Calculated properties

Au incorporated on the Zn sublattice in orthorhombic ordered Mg₀.₅Zn₀.₅O (Pmc2₁) (an ordered alloy) was studied in DD-RSH-CAM, where its nearest-neighbor Au-O distance (charge state 0) equals 2.07 Å, its Au displacement from the ideal lattice site, charge state 0 equals 0.42 Å, its nearest-neighbor Au-O distance (charge state -1) equals 2.07 Å and its Au displacement from the ideal lattice site, charge state -1 equals 0.68 Å.
Within DD-RSH-CAM, Au incorporated on the Li sublattice in ferroelectric LiTaO₃ (R3c) is found to have a nearest-neighbor Au-O distance (charge state 0) of 2.19 Å and an Au displacement from the ideal lattice site, charge state 0 of 0.58 Å.